compound  case  functional  remark  result
(2×1)-reconstructed Si(100) with OH/H-capped dimers (one of each per dimer), every OH on the same side of the row  etch step (*Si)2(*SiH)Si(OH) + H2O(g) + H2O(g) → (*Si)2Si(OH)2 + *SiH2 + H2O(g) (H2O breaking the Si-Si dimer bond, with a second H2O as the proton's relay), 1.18 nm² cell  r2SCAN+rVV10  -  zero-point correction to the activation barrier (from the adsorbed state) -0.09 eV; zero-point correction to the transition-state energy (relative to the separated reactants) 0.11 eV; zero-point correction to the co-adsorption energy of both molecules before reaction 0.21 eV; zero-point correction to the reaction energy (from the separated reactants to the separated products) 0.01 eV
clean germanium (111) surface with a 2×2 array of adatoms  reaction Si2H6(g) → SiH3* + SiH3* (dissociative adsorption; SiH3 goes to the Ge adatom and SiH3 to the Ge rest atom) at an adatom and the nearest rest atom (bare Ge and bare Ge), 1.66 nm² cell  r2SCAN+rVV10  -  zero-point correction to the activation barrier (from the adsorbed state) -0.03 eV; zero-point correction to the transition-state energy (relative to the separated reactants) -0.02 eV; zero-point correction to the adsorption energy before reaction 0.01 eV; zero-point correction to the reaction energy (from the separated reactants to the product) 0.03 eV
α-cristobalite SiO2(101) with 4.9 single silanols per nm²  etch step (*O)3Si(OH) + H3PO4(g) → (*O)2Si(OH)(OPO(OH)2) + *OH (H3PO4 breaking the Si-O back bond), 1.63 nm² cell  r2SCAN+rVV10  -  zero-point correction to the activation barrier (from the adsorbed state) -0.01 eV; zero-point correction to the transition-state energy (relative to the separated reactants) 0.06 eV; zero-point correction to the adsorption energy before reaction 0.07 eV; zero-point correction to the reaction energy (from the separated reactants to the product) 0.07 eV
β-Si3N4(0001) with 6.0 NH2 and 6.0 NH per nm²  etch step (*N)SnF3 + HF(g) → *NH + SnF4(g) (HF breaking the last Sn-N back bond; once the site has reacted with 2 HF; Sn in place of the reacting Si atom; the site also has a dative bond to *NH; the site also has a dative bond to *NH2), 1.50 nm² cell  r2SCAN+rVV10  -  zero-point correction to the activation barrier (from the adsorbed state) -0.05 eV; zero-point correction to the transition-state energy (relative to the separated reactants) 0.02 eV; zero-point correction to the adsorption energy before reaction 0.08 eV; zero-point correction to the reaction energy (from the separated reactants to the separated products) 0.05 eV
clean (2×1)-reconstructed Si$_{0.5}$Ge$_{0.5}$(001) under −2.0% epitaxial strain, matched to Si  reaction GeH4(g) → GeH3* + H* (dissociative adsorption) at the two atoms of one dimer (bare Si and bare Si), 2.36 nm² cell  r2SCAN+rVV10  one random arrangement of the alloy  zero-point correction to the activation barrier (from the adsorbed state) -0.03 eV; zero-point correction to the transition-state energy (relative to the separated reactants) 0.00 eV; zero-point correction to the adsorption energy before reaction 0.03 eV; zero-point correction to the reaction energy (from the separated reactants to the product) 0.05 eV
bare AlN(11$\bar{2}$0)  reaction In (adatom) + Al (top layer) → In (top layer) + Al (adatom) (an adatom's exchange into the top layer), 1.07 nm² cell  r2SCAN+rVV10  -  zero-point correction to the activation barrier (from an intermediate) -0.07 eV; zero-point correction to the reaction energy -0.03 eV
pristine GaAs(110) surface  reaction Hf(NMe2)4 → Hf(NMe2)3* + NMe2* (dissociative adsorption), 1.35 nm² cell  r2SCAN+rVV10  the saddle may be that of another motion  zero-point correction to the activation barrier (from the adsorbed state) -0.03 eV; zero-point correction to the transition-state energy (relative to the separated reactants) 0.03 eV
otherwise H-covered GaN(0001), strained by +1.5% in its plane  reaction NH3(g) + CH3* → NH2* + CH4(g) (exchange with a surface group; the molecule's H atom bonds to the surface group's C atom, and the rest of the molecule stays on the surface) at a surface Ga atom, H on three top atoms in four, a neighbouring Ga bears H, 1.08 nm² cell  r2SCAN+rVV10  -  zero-point correction to the activation barrier (from the adsorbed state) -0.17 eV; zero-point correction to the transition-state energy (relative to the separated reactants) -0.02 eV; zero-point correction to the adsorption energy before reaction 0.14 eV; zero-point correction to the reaction energy (from the separated reactants to the separated products) 0.05 eV
4H-SiC(11$\bar{2}$0):H  reaction H* + H* → H2(g) (recombinative desorption) at two bonded surface atoms (Si-H and C-H), 1.07 nm² cell  r2SCAN+rVV10  -  zero-point correction to the activation barrier -0.16 eV; zero-point correction to the reaction energy (to the separated products) -0.27 eV